## orthorhombic Pca2_1 HfO2 with Al and Gd on 3.12% and 3.12% of the cation sites and compensating V_O on 1.56% of the O sites, stress-free, one quasi-random Hf30AlGdO63 cell, single domain, axis 1 the long one and 3 along the polarization as counted from fluorite
PBEsol results
remark: not checked against measurements
piezoelectric constant e33: -1.39 C/m²
piezoelectric constant e31: -1.67 C/m²
piezoelectric constant e32: -1.38 C/m²
piezoelectric constant e15: -0.21 C/m²
piezoelectric constant e24: 0.72 C/m²

## polar orthorhombic (Pca21) HfO2 with Ce on 6.25% of the cation sites, with the dopants filling adjacent cation planes in turn, normal to the polar phase's b axis, stress-free, Hf30Ce2O64 cell, single domain, axis 1 the long one and 3 along the polarization as counted from fluorite
PBEsol results
remark: not checked against measurements
piezoelectric constant e33: -1.50 C/m²
piezoelectric constant e31: -1.52 C/m²
piezoelectric constant e32: -1.43 C/m²
piezoelectric constant e15: -0.20 C/m²
piezoelectric constant e24: 0.67 C/m²

## Ti-substituted wurtzite ZnO (cation-site fraction 2.08%) with compensating cation vacancies (cation-site fraction 2.08%), stress-free, one quasi-random Zn46TiO48 cell, single domain
PBEsol results
remark: not checked against measurements
piezoelectric constant e33: 1.20 C/m²
piezoelectric constant e31: -0.64 C/m²
piezoelectric constant e15: -0.48 C/m²
piezoelectric constant e31,f of a clamped film: -1.25 C/m²

## polar orthorhombic (Pca21) ZrO2, (011) film at +2% biaxial strain, single domain, axis 1 the long one and 3 along the polarization as counted from fluorite
LDA results
remark: not checked against measurements
piezoelectric constant e33: -1.84 C/m²
piezoelectric constant e31: -2.03 C/m²
piezoelectric constant e32: -2.02 C/m²
piezoelectric constant e15: -0.38 C/m²
piezoelectric constant e24: 0.71 C/m²

## wurtzite ZnO doped with 66.7% Mg on the cation sites, (0001) film at +1% biaxial strain, one quasi-random Mg32Zn16O48 cell, single domain
LDA results
remark: not checked against measurements
piezoelectric constant e33: 1.98 C/m²
piezoelectric constant e31: -0.69 C/m²
piezoelectric constant e15: -0.40 C/m²
piezoelectric constant e31,f of a clamped film: -2.28 C/m²

## wz-GaN:Zn,Si with 25% Zn and 25% Si as percentages of all cation sites, stress-free, one quasi-random Ga24Zn12Si12N48 cell, single domain
HSE06 results
remark: not checked against measurements
piezoelectric constant e33: 0.77 C/m²
piezoelectric constant e31: -0.36 C/m²
piezoelectric constant e15: -0.26 C/m²
piezoelectric constant e31,f of a clamped film: -0.55 C/m²

## polar orthorhombic (Pca21) ZrO2 with In on 12.5% of the cation sites and Ta on 12.5% of the cation sites, stress-free, one quasi-random Zr24In4Ta4O64 cell, single domain, axis 1 the long one and 3 along the polarization as counted from fluorite
LDA results
remark: not checked against measurements
piezoelectric constant e33: -1.87 C/m²
piezoelectric constant e31: -1.84 C/m²
piezoelectric constant e32: -1.68 C/m²
piezoelectric constant e15: -0.24 C/m²
piezoelectric constant e24: 0.72 C/m²

## wurtzite AlN with Gd on 8.33% of the cation sites, (0001) film at +2% biaxial strain, one quasi-random Al44Gd4N48 cell, single domain
r2SCAN results
remark: not checked against measurements
piezoelectric constant e33: 1.97 C/m²
piezoelectric constant e31: -0.50 C/m²
piezoelectric constant e15: -0.19 C/m²
piezoelectric constant e31,f of a clamped film: -1.23 C/m²